Crystal; Space group; Case; Method; Remark; Result
θ-Al2O3; C2/m; Mg on Al's site, on the Al site with 6 O neighbours at a mean 1.93 Å, net spin 1 μB at charge 0 and 0 μB at charge -1; DD-r²SCAN; -; "mass-weighted displacement ΔQ between the charge states (0/-1) 1.71 amu^½ Å; largest displacement of an atom between the charge states (0/-1) 0.19 Å"
4H-silicon carbide; -; (O_i–C_i) defect complex, total spin moment of 1 μB in the -1 charge state and 0 μB in the -2 charge state; DD-r²SCAN; -; "mass-weighted displacement ΔQ between the charge states (-1/-2) 2.92 amu^½ Å; largest displacement of an atom between the charge states (-1/-2) 0.45 Å"
wurtzite AlN; P63mc; Hf on Al's site next to a vacancy of N, net spin 0 μB at charge +2 and 1 μB at charge +1; DD-r²SCAN; the pair isn't bound at some charges; "mass-weighted displacement ΔQ between the charge states (+2/+1) 1.56 amu^½ Å; largest displacement of an atom between the charge states (+2/+1) 0.13 Å"
diamond cubic Si; Fd-3m; As on Si's site next to interstitial Ni, net spin 0 μB at charge +1 and 1 μB at charge 0; DD-r²SCAN; "the pair isn't bound at some charges; depends on the cell's size"; "mass-weighted displacement ΔQ between the charge states (+1/0) 0.60 amu^½ Å; largest displacement of an atom between the charge states (+1/0) 0.06 Å"
HfO2; Pca21; interstitial O, net spin 0 μB at charge +2 and 1 μB at charge +1, in a metastable form at charge +1; HISS; one charge is never the lowest (negative U); "mass-weighted displacement ΔQ between the charge states (+2/+1) 3.90 amu^½ Å; largest displacement of an atom between the charge states (+2/+1) 0.36 Å"
HZO (HfZrO4); Pc; (H_i–Sc_Hf) defect complex, total spin moment of 0 μB in the 0 charge state and 1 μB in the -1 charge state; HSE06; one charge is never the lowest (negative U); "mass-weighted displacement ΔQ between the charge states (0/-1) 1.89 amu^½ Å; largest displacement of an atom between the charge states (0/-1) 0.35 Å"
alpha-quartz silica; -; (H_i–C_Si) defect complex, net magnetization 1 μB (q = 0), 0 μB (q = -1), metastable geometry for q = -1; r²SCAN; "it has rearranged away from the named sites; one charge is never the lowest (negative U)"; "mass-weighted displacement ΔQ between the charge states (0/-1) 2.81 amu^½ Å; largest displacement of an atom between the charge states (0/-1) 0.45 Å"
monoclinic ZrO2; P21/c; Bi on Zr's site, net spin 0 μB at charge +1 and 1 μB at charge 0; HISS; one charge is never the lowest (negative U); "mass-weighted displacement ΔQ between the charge states (+1/0) 1.61 amu^½ Å; largest displacement of an atom between the charge states (+1/0) 0.16 Å"
beta-silicon nitride; -; (V_N–Al_Si) defect complex, N site with 3 Si ligands, mean bond length 1.74 Å, net spin moment 1 μB when the charge is -1 and 0 μB when it is -2; r²SCAN; the pair isn't bound at some charges; "mass-weighted displacement ΔQ between the charge states (-1/-2) 1.48 amu^½ Å; largest displacement of an atom between the charge states (-1/-2) 0.18 Å"